Computed values

- InLiO in P4/mmm, +4.5% biaxial strain parallel to (110), zero out-of-plane strain: PBEsol (remark: without LO-TO splitting) top zone-centre optical mode 359 cm-1